- pristine Cu(111), reaction AlEt3 → AlEt2* + Et* (AlEt3 = triethylaluminium) at a full inhibitor layer of aniline (bound by aniline → C6H6N* + ½ H2; 5.4 per nm²), surface cell area 1.48 nm², p = 10 Pa: transition-state theory on r2SCAN+rVV10 (remark: not checked against measurements; a structure isn't fully relaxed; a surface atom is drawn up, over an unknown barrier; an inhibitor lifts off the surface, over an unknown barrier; from a constrained structure, not a true saddle; includes a rearrangement of the surface; the inhibitors move aside, over an unknown barrier; with estimated vibrations) log10 of the prefactor of the reaction from the adsorbed state in s⁻¹ (250 °C) 11.7, log10 of the rate constant of the reaction from the adsorbed state in s⁻¹ (250 °C) -30.9
- bare TaN(100), cubic phase, distorted, MoOF4 adsorbed, simulation cell cross-section 1.54 nm²: optB88-vdW//r2SCAN+rVV10 (remark: not checked against measurements; a structure isn't fully relaxed; its electronic state is in doubt; the ideal slab's distortion is peculiar to this cell) molecular adsorption energy (negative if bound) -5.80 eV
- a-HfO2 slab with 6.7 surface OH per nm², reaction Hf(NMe2)4 → HfC8H24N4(H)* (in which the surface's O-H bond parts, with what it took from the surface in brackets; Hf(NMe2)4 = tetrakis(dimethylamido)hafnium) at a full inhibitor layer of butyl(dimethylamino)dimethylsilane (bound by SiMe2(nBu)(NMe2) + H* → SiC6H15* + C2H7N; 2.5 per nm²), simulation cell cross-section 1.19 nm²: r2SCAN+rVV10 (remark: not checked against measurements; one patch of a glass that a learned potential made) transition-state energy (relative to the separated reactants) 0.60 eV, activation barrier (from the adsorbed state) 1.33 eV
- methyl-functionalized amorphous SiO2 (model of SiOCH) with 2.8 Si-CH3/nm² and 1.4 OH/nm², reaction O-H* + Ni(dmap)2 → O-Ni(dmap)* + Hdmap (Ni(dmap)2 = bis(1-dimethylamino-2-propoxo)nickel) at a full inhibitor layer of (dimethylamino)trimethylsilane (bound by SiMe3(NMe2) + H* → SiC3H9* + C2H7N; 0.7 per nm²), surface cell area 1.45 nm², p = 10 Pa: transition-state theory on rev-vdW-DF2//r2SCAN+rVV10 (remark: not checked against measurements; an unconfirmed saddle; one patch of a glass that a learned potential made; the slab may have a lower form; with estimated vibrations) log10 of the net rate per site in s⁻¹, ignoring competing reactions (150 °C) -8.2, log10 of the net rate per site in s⁻¹, ignoring competing reactions (250 °C) -5.7, log10 of the net rate per site in s⁻¹, ignoring competing reactions (350 °C) -4.6
- bare CoSi2(111) slab with a Si-Co-Si top trilayer, reaction MoCl5 → MoCl4* + Cl*, simulation cell cross-section 1.10 nm²: r2SCAN+rVV10 (remark: not checked against measurements) reaction energy (from the separated reactants to the adsorbed products) -3.56 eV
- bare W(110), reaction Mo(cht)(CO)3 → C10H7MoO3* + H* (by C-H scission; Mo(cht)(CO)3 = tricarbonyl(cycloheptatriene)molybdenum) at a full inhibitor layer of aniline (bound by aniline → C6H6N* + ½ H2; 2.7 per nm²), less one molecule per cell,, 1.48 nm² cell, gas at 10 Pa: transition-state theory on r2SCAN+rVV10 (remark: not checked against measurements; with estimated vibrations) Arrhenius activation energy of the reaction from the adsorbed state (250 °C) 0.46 eV, log10 of the prefactor of the reaction from the adsorbed state in s⁻¹ (250 °C) 13.1, log10 of the rate constant of the reaction from the adsorbed state in s⁻¹ (250 °C) 8.7, log10 of the reverse rate constant in s⁻¹ (250 °C) 2.6, log10 of the reaction probability per collision (250 °C) 0.0
- bare Ru(0001), reaction [C4H9S]* + AlEt3 → Et* + [C4H9S]AlEt2 (AlEt3 = triethylaluminium) at a full inhibitor layer of butanethiol (bound by BuSH → C4H9S* + ½ H2; 5.7 per nm²), 1.57 nm² cell, gas at 10 Pa: transition-state theory on r2SCAN+rVV10 (remark: not checked against measurements; from a constrained structure, not a true saddle; with estimated vibrations) Arrhenius activation energy of the reaction from the adsorbed state (250 °C) 3.15 eV, log10 of the prefactor of the reaction from the adsorbed state in s⁻¹ (250 °C) 10.7, log10 of the rate constant of the reaction from the adsorbed state in s⁻¹ (250 °C) -19.7, log10 of the reaction probability per collision (250 °C) -33.0
- clean TiN(100), reaction Ru(cymene)(chd) → Ru(cymene)* + chd* (Ru(cymene)(chd) = (1,3-cyclohexadiene)(p-cymene)ruthenium) at a full inhibitor layer of acetic acid (bound by AcOH → C2H3O2* + ½ H2; 5.6 per nm²), less one molecule per cell,, surface cell area 1.78 nm², p = 10 Pa: transition-state theory on r2SCAN+rVV10 (remark: not checked against measurements; from a constrained structure, not a true saddle; the final products' energy is unknown; with estimated vibrations) log10 of the net rate per site in s⁻¹, ignoring competing reactions (150 °C) -54.0, log10 of the net rate per site in s⁻¹, ignoring competing reactions (250 °C) -44.1, log10 of the net rate per site in s⁻¹, ignoring competing reactions (350 °C) -37.4
- dimerized Si(100)-(2×1) slab bearing one NH2 per dimer along one side of the row and one H per dimer along the other, reaction N-H* + HfCl4 → N-HfCl3* + HCl at a full inhibitor layer of butanethiol (bound by BuSH + NH2* → C4H9S* + NH3; 3.4 per nm²), less one molecule per cell,, surface cell area 1.18 nm², p = 10 Pa: transition-state theory on r2SCAN+rVV10 (remark: not checked against measurements; with estimated vibrations) Arrhenius activation energy of desorption of the gaseous product (250 °C) 0.23 eV, log10 of the prefactor of desorption of the gaseous product in s⁻¹ (250 °C) 14.6, log10 of the rate constant of desorption of the gaseous product in s⁻¹ (250 °C) 12.3